DFT results

rev-vdW-DF2 gives one zirconium atom incorporated on the aluminum sublattice of NiAl at 2.1 Å below the Al/Ni-terminated (110) face a vertical position of Zr above the clean surface's outermost atoms of -1.99 angstrom, a Zr offset from the lattice site of 0.13 angstrom, a Zr–Ni nearest-neighbour distance of 2.50 angstrom, a Zr–Al nearest-neighbour distance of 2.93 angstrom, a Bader net atomic charge Q(Zr) of 1.31 e and a largest host-lattice atomic displacement u_max of 0.21 angstrom.

rev-vdW-DF2 gives a substitutional Zr impurity at a lattice site 2.4 Å beneath the (111) surface of Al a vertical position of Zr above the clean surface's outermost atoms of -2.33 angstrom, a Zr offset from the lattice site of 0.06 angstrom, a Zr–Al nearest-neighbour distance of 2.87 angstrom, a Bader net atomic charge Q(Zr) of 0.68 e and a largest host-lattice atomic displacement u_max of 0.13 angstrom.